Simulation summary

## reaction Ti(N(CH3)2)2Cl2(g) + 3 SiH3N(CH3)2(g) → TiSi2(s) + 5 CH3NCH2(g) + SiCl2(g) + 7 H2(g)
r²SCAN+rVV10//rev-vdW-DF2 results
remark: this method missed its lab check, putting depositions too far uphill
ΔE_rxn (electronic): 9.63 eV
Gibbs reaction energy at 200 °C, all gases at 1 bar each: 3.04 eV
Gibbs reaction energy at 300 °C, all gases at 1 bar each: 1.90 eV
Gibbs reaction energy at 400 °C, all gases at 1 bar each: 0.75 eV

## one Ti atom on free-standing graphene with a four-atom hole (one C and its three neighbours) whose 6 rim atoms each carry one H
r²SCAN+rVV10 results
remark: not checked against measurements; leaving the opening costs more
penetration barrier through the sheet from the landing site: 0.09 eV
activation energy for penetration of the sheet from its lowest-energy site: 0.19 eV